HfTiSi4 (space group F222), (110) surface, 4.2 Å film by PBE (remark: doubtful: it includes the strain energy of another functional's geometry) => surface formation energy 1.9 J m-2
ordered In₀.₅Ga₀.₅S, sheet by r²SCAN => hole eff. mass (directional harmonic avg.) 3.869 m_e
sodium yttrium chloride (space group #148), (112̄0)-oriented surface, 7.0 Å film by PBEsol => surface formation energy 0.3 J m-2
Ni2MgSn (space group Fm-3m), (110) surface, 10.8 Å film by r²SCAN => surface formation energy 1.1 J m-2